Formula & Space group & Functional & Result & lab value \\
\hline
KAgNi$_{2}$F$_{6}$ & P4/mmm & r2SCAN+U & density 4.99 g/cm³; energy above competing phases 14 meV/atom & - \\
Sc$_{2}$Sb & P4/nmm & r²SCAN & density 5.04 g/cm³; energy above competing phases -31 meV/atom; cohesive energy 4.43 eV/atom; states at Fermi level 0.62 per eV per atom & - \\
Nd$_{5}$SbTe$_{4}$ & I4/m & r2SCAN+rVV10 & density 7.06 g/cm³; energy above competing phases 0 meV/atom; states at Fermi level 0.53 per eV per atom & - \\
CuPtF$_{6}$ & P$\bar{1}$ & r2SCAN+U & density 6.39 g/cm³; energy above competing phases -66 meV/atom & - \\
LiInO$_{2}$ & P4/nmm & r²SCAN & density 5.61 g/cm³; cohesive energy 4.24 eV/atom & - \\
K$_{2}$Al$_{2}$As$_{2}$O$_{7}$ & P$\bar{3}$m1 & r²SCAN & density 3.09 g/cm³; energy above competing phases -32 meV/atom; cohesive energy 4.99 eV/atom & - \\
CaY2Se2S2 & P2/m & r²SCAN & density 3.85 g/cm³; energy above competing phases 29 meV/atom; cohesive energy 5.35 eV/atom & - \\
Zr6CoAl2 & P-62m & GGA-PBEsol & density 6.24 g/cm³; energy above competing phases 5 meV/atom; states at Fermi level 1.22 per eV per atom & density = 6.08 g/cm³ (β1-K2UF6 type, X-ray density, X-ray powder diffraction) \\
Ag$_{2}$AsSe$_{3}$ & P$\bar{1}$ & r²SCAN & density 5.93 g/cm³; energy above competing phases 31 meV/atom; cohesive energy 2.81 eV/atom & - \\
Ga$_{8}$Sb$_{7}$P & F$\bar{4}$3m & HSE & density 5.39 g/cm³; energy above competing phases 35 meV/atom & - \\
MnPd & P4/mmm & revTPSS & density 9.44 g/cm³; states at Fermi level 0.12 per eV per atom & - \\
NdAlGe & I41md & r²SCAN & density 6.06 g/cm³; energy above competing phases -62 meV/atom; states at Fermi level 0.06 per eV per atom & - \\